Calculated properties

monoclinic Sn$_{11}$RhMg$_5$TlO$_{30}$ (Cm, No. 8) by HSE → energy of formation -1.76 eV/atom
rhombohedral Co$_{18}$Ni$_{14}$IrCu$_{11}$ intermetallic (R3m, No. 160), (0001)-oriented surface by RPBE → adsorption energy of C by RPBE 4.11 eV
trigonal TaAl$_3$Ba$_3$Si$_2$O$_{14}$ (P321, No. 150) by HSE → calculated least direct gap 6.26 eV, calculated band gap with spin-orbit coupling 6.15 eV, density 4.97 g/cm³, energy above competing phases -8 meV/atom
triclinic ordered Ga$_{2.5}$Al$_{1.5}$F$_{11}$ (P1, No. 1), (001)-oriented surface by r2SCAN+rVV10 → semilocal ionisation energy 9.45 eV, semilocal electron affinity 4.46 eV
triclinic zirconium tin oxide Zr$_7$SnO$_{16}$ (P1, No. 1) by r²SCAN → shear modulus 82 GPa, Young's modulus 215 GPa
triclinic Al$_3$O$_5$H (P1, No. 1) by HSE → calculated band gap 7.30 eV
zb-MnAs by r²SCAN → largest atomic moment 3.93 μB, magnetisation 1.00 T, size of the spin polarisation at Fermi level 100 %, lead of parallel spins over the best other order 65 meV per magnetic atom; vs experiment: MnAs (P63/mmc): ordered moment 2.7 μB (powder, for Mn, 293 K, form factor extrapolated to H = 0, neutron diffraction), saturation magnetisation 0.842 T (298 K)
Co8AlTi3TcSi16O51 (P1) by r2SCAN+U+rVV10 → energy of formation -2.59 eV/atom
HgW2Te4 (R-3m) by HSE06+D3 → calculated least direct gap 1.76 eV, calculated band gap with spin-orbit coupling 1.02 eV, density 10.65 g/cm³, energy above competing phases 58 meV/atom
orthorhombic MoNiBi$_4$ intermetallic (P2$_1$2$_1$2, No. 18), (101)-oriented surface by r2SCAN+rVV10 → surface energy 0.59 J/m2
rhombohedral VCr$_3$MgLiO$_8$ (R3m, No. 160) by r2SCAN+U → density 4.26 g/cm³, energy above competing phases 17 meV/atom
rhombohedral N$_3$H$_{12}$KSn$_4$F$_{12}$ (R3, No. 146) by r²SCAN → density 3.13 g/cm³, energy above competing phases 22 meV/atom, cohesive energy 3.70 eV/atom
monoclinic CsRbSH$_2$Se (P2/c, No. 13) by r2SCAN+rVV10 → energy of formation -0.90 eV/atom
monoclinic potassium copper hafnium selenide KCuHfSe$_3$ (P2$_1$/m, No. 11) by r²SCAN → volume 24.9 Å³/atom
trigonal Ni$_4$La$_7$Sb$_3$Te$_6$ (P31m, No. 157) by r2SCAN+rVV10 → volume 31.6 Å³/atom
Ra2Pt (R3m) by r2SCAN+rVV10 → net moment 0.00 μB/atom
hexagonal Zn$_3$Al intermetallic (P6$_3$/mmc, No. 194) by r2SCAN+rVV10 → energy of formation 0.07 eV/atom
triclinic copper molybdenum telluride CuMo$_6$Te$_8$ (P$\bar{1}$, No. 2) by r²SCAN → net moment 0.00 μB/atom
CsCu8 (P-3m1) by r2SCAN+rVV10 → volume 21.0 Å³/atom
hexagonal Ba$_9$Ge$_3$N$_{10}$ (P6$_3$/m, No. 176), (0001)-oriented surface, alternate slab termination by r²SCAN (remark: may be polar) → surface energy 0.45 J/m2
orthorhombic cobalt nickel gallium germanide CoNi$_3$GaGe$_3$ (Pmn2$_1$, No. 31) by r²SCAN → shear modulus 68 GPa, Young's modulus 176 GPa
monoclinic As$_2$S$_{15}$ (C2/c, No. 15), As on the S site (As$_{S}$) by the study of a defect (r2SCAN+rVV10, against HSE06's band edges) → defect's formation energy in mid-gap, under the growth that favours it 1.18 eV
Y3ScO6 (R-3) by HSE → calculated least direct gap 6.22 eV
cubic calcium ruthenium hydride Ca$_2$RuH$_6$ (Fm$\bar{3}$m, No. 225) by HSE → calculated band gap 3.92 eV
monoclinic copper cadmium gallium sulfide CuCd$_2$GaS$_4$ (P2, No. 3) by r²SCAN → volume 21.8 Å³/atom
wolframite-type MoMnO$_4$, element: Mn by PBEsol+U+V → mean U by linear response 7.50 eV, mean V to the ligands by linear response 1.17 eV, d share of the valence-band top by PBEsol+U+V 23 %
tetragonal Ti$_2$TaAl intermetallic (I4/mmm, No. 139) by r²SCAN → net moment 0.00 μB/atom
tetragonal Ga$_5$B$_3$P$_8$ (P$\bar{4}$, No. 81) by r2SCAN+rVV10 → volume 16.5 Å³/atom
tetragonal ordered Sn$_{0.25}$Ge$_{0.5}$Si$_{0.25}$ (I$\bar{4}$2d, No. 122), temperature: 300, doping: 20 by scattering in proportion to the density of states in r2SCAN with spin-orbit coupling → Seebeck coefficient with 10²⁰ electrons per cm³ at 300 K, with scattering in proportion to the density of states -65 μV/K, Seebeck coefficient with 10²⁰ holes per cm³ at 300 K, with scattering in proportion to the density of states 36 μV/K
CaTi2VSb4 (Fmmm) by r²SCAN → density 6.36 g/cm³, energy above competing phases 11 meV/atom, cohesive energy 3.92 eV/atom, states at Fermi level 0.34 per eV per atom
tetragonal In$_8$As$_7$NS$_{32}$ (P$\bar{4}$, No. 81), (110)-oriented surface by r2SCAN+rVV10 (remark: may be polar) → surface energy 0.45 J/m2
orthorhombic ordered In$_{0.5}$Al$_{0.5}$As (Pna2$_1$, No. 33), (100)-oriented surface by r²SCAN → surface energy 0.62 J/m2